r²SCAN+U gives ZnV₃O₈ in Iba2 a bulk modulus K of 121 GPa. r2SCAN predicts that ScPdAg in Cmcm has a bulk modulus K of 112 GPa. r²SCAN+rVV10 predicts that C₁₉H₂₀O₄ in P1 has a bulk modulus K of 14 GPa. r2SCAN gives YNiPt2 in P4/mmm a bulk modulus K of 166 GPa. r2SCAN predicts that Sc₄TiTa₃N₈ in R3̄m has a bulk modulus K of 273 GPa. r²SCAN+rVV10 predicts that C₈H₉NO₃ in P1̄ has a bulk modulus K of 15 GPa. r2SCAN gives La₂IrGe₂ in C2/m a bulk modulus K of 80 GPa. r²SCAN+U gives CoIrO₄ in Cmmm a bulk modulus K of 179 GPa. r2SCAN predicts that Y₂Ni₂Ga in C2/c has a bulk modulus K of 96 GPa. r2SCAN gives SrAg₂SiSe₂S₂ in C2 a bulk modulus K of 44 GPa. r2SCAN predicts that Sc₇Ni₂Te₂ in Imm2 has a bulk modulus K of 78 GPa. r²SCAN+rVV10 gives W₃MoSe₂S₆ in P6̄m2 a bulk modulus K of 58 GPa. r2SCAN predicts that Ce2WN4 in I4/mmm has a bulk modulus K of 203 GPa. r2SCAN gives Hf₄Cu₂S in C2/m a bulk modulus K of 140 GPa. r2SCAN gives Sc₈P₃NS₄ in R3̄m a bulk modulus K of 109 GPa. r2SCAN predicts that Fe2Ni5Pt4 in C2/m has a bulk modulus K of 222 GPa. r2SCAN predicts that Sn₃SbAs₄ in Cmmm has a bulk modulus K of 72 GPa. r2SCAN gives HfNi₄Ag in F4̄3m a bulk modulus K of 196 GPa. r2SCAN gives Pd₅In₃ in Cmmm a bulk modulus K of 142 GPa. r2SCAN gives SrYRh₂Zn in Imm2 a bulk modulus K of 88 GPa. r2SCAN predicts that LiNbO₂ in R3m has a bulk modulus K of 162 GPa. r2SCAN gives Zr₄MoIn₃ in P4/mmm a bulk modulus K of 106 GPa. r2SCAN gives LaCo₂SiC in Cmcm a bulk modulus K of 138 GPa. r2SCAN predicts that Y12Rh6Sn in Im-3 has a bulk modulus K of 66 GPa.